Calculated properties

Within r2SCAN+U, Fe9Al15O32 (iron aluminum oxide) [C2] is found to have a number of electrons in occupied 3d states per Fe atom of 6.1, a VBM-referenced center of mass of the occupied Fe 3d partial DOS of -3.77 eV, a number of electrons in occupied 3p states per Al atom of 0.7, a VBM-referenced center of mass of the occupied Al 3p partial DOS of -5.81 eV, a number of electrons in occupied 2p states per O atom of 5.2 and a VBM-referenced center of mass of the occupied O 2p partial DOS of -4.83 eV.
AgAu8Ge2 (silver gold germanide) [C2/m] was studied in r2SCAN, where its number of electrons in occupied 4p states per Ge atom equals 2.8 and its occupied Ge 4p band center relative to the Fermi level equals -4.07 eV.
intermetallic Sr3Cu11 [Immm] was studied in r2SCAN, where its number of electrons in occupied 3d states per Cu atom equals 9.8 and its occupied Cu 3d band center relative to the Fermi level equals -3.00 eV.
Within r2SCAN, Ti4TaGe3 [I4/mcm] is found to have a number of electrons in occupied 3d states per Ti atom of 2.9, an occupied Ti 3d band center relative to the Fermi level of -1.54 eV, a number of electrons in occupied 5d states per Ta atom of 4.1, an occupied Ta 5d band center relative to the Fermi level of -2.32 eV, a number of electrons in occupied 4s states per Ge atom of 1.4 and an occupied Ge 4s band center relative to the Fermi level of -9.23 eV.
Within r2SCAN, intermetallic LaPd5Sn2 [Immm] is found to have a number of electrons in occupied 5s states per Sn atom of 1.4, an occupied Sn 5s band center relative to the Fermi level of -7.76 eV, a number of electrons in occupied 5p states per Sn atom of 2.5 and an occupied Sn 5p band center relative to the Fermi level of -3.34 eV.
calcite-type GaBO3 [R-3c] was studied in r2SCAN, where its number of electrons in occupied 2p states per O atom equals 4.9 and its VBM-referenced center of mass of the occupied O 2p partial DOS equals -2.91 eV.
Within r2SCAN, hexagonal close-packed lead is found to have a number of electrons in occupied 6s states per Pb atom of 1.8, an occupied Pb 6s band center relative to the Fermi level of -8.17 eV, a number of electrons in occupied 6p states per Pb atom of 2.1 and an occupied Pb 6p band center relative to the Fermi level of -2.70 eV.
C10H6Br4Cl2HgN2 [P-4b2] was studied in r2SCAN+rVV10, where its number of electrons in occupied 1s states per H atom equals 0.7, its VBM-referenced center of mass of the occupied H 1s partial DOS equals -6.05 eV, its number of electrons in occupied 4p states per Br atom equals 5.0, its VBM-referenced center of mass of the occupied Br 4p partial DOS equals -2.21 eV, its number of electrons in occupied 3p states per Cl atom equals 5.7 and its VBM-referenced center of mass of the occupied Cl 3p partial DOS equals -1.28 eV.